Computed values

OFR2 gives Fe<sub>2</sub>Pd<sub>3</sub>Ni<sub>7</sub> intermetallic (space group #65) (remark: doubtful: it includes the strain energy of another functional's geometry) a Fe<sub>5</sub>Ni<sub>7</sub>–Pd<sub>5</sub>Ni<sub>7</sub> mixing energy (Cmmm endmembers as reference) of -37.60 meV/atom.